formula & functional & remark & result \\
\hline
film of Ba$_{2}$ZnAs$_{2}$(110) (Ibam) on AgLaOS(102) (P4/nmm) & r²SCAN+rVV10 & - & work of separation 0.86 J/m²; shortest distance across 2.56 Å; interface dipole -1.30 eV \\
2D heterostructure ZrSeS/PtTeS & r²SCAN+rVV10 with HSE06 band edges & this method failed a lab check: barrier for holes & hole barrier from the lower sheet into the upper -0.225 eV \\
P2/c Lu2WO6(001) on Pm-3m SrZrO3(110) & r²SCAN+rVV10 & - & work of separation 2.15 J/m²; shortest distance across 1.87 Å; interface dipole 0.30 eV \\
Al$_{0.625}$Ga$_{0.375}$N/Al$_{0.0625}$Ga$_{0.9375}$N interface, strained to AlN (0001) & HSE06 + SOC & this method failed a lab check: barrier for holes & hole barrier from the first layer into the second -0.544 eV \\
Pmmn Ag3Sn(001) on P-421m BaTe3(101) & r²SCAN+rVV10 & this method failed a lab check: work of separation & work of separation 0.80 J/m² \\
film of Ti$_{3}$InN(110) (Pm$\bar{3}$m) on La$_{2}$SiO$_{5}$(010) (P2$_{1}$/c) & r²SCAN+rVV10 & - & shortest distance across 1.92 Å; interface dipole 1.72 eV \\
film of La$_{2}$Hf$_{2}$O$_{7}$(110) (Fd$\bar{3}$m) on Mo(110) (Im$\bar{3}$m) & r²SCAN+rVV10 & this method missed its lab check & static permittivity of the film along the normal 25.2 \\
crystalline Sc on amorphous HfSiO4 & r²SCAN & a learned potential made the glass & work function of the parted electrode 3.509 eV; unrelaxed work of separation 3.023 J/m² \\
SiGe with an a-Sc$_{2}$O$_{3}$ overlayer & r²SCAN with hybrid band edges & a learned potential made the glass; this method failed its lab check & electron barrier 1.944 eV; hole barrier 2.953 eV \\
film of Rh(111) (Fm$\bar{3}$m) on BaZnOS(010) (Cmcm) & r²SCAN+rVV10 & this method failed a lab check: work of separation & work of separation 1.62 J/m² \\
Nb$_{3}$Sb/c-BN(001) stack & r²SCAN with HSE06 band edges & this method failed its lab check & electron barrier 3.29 eV; hole barrier 2.49 eV \\
CdTc on amorphous HfO2 & r²SCAN with HSE06 band edges & a learned potential made the glass; doubtful & hole barrier 4.104 eV \\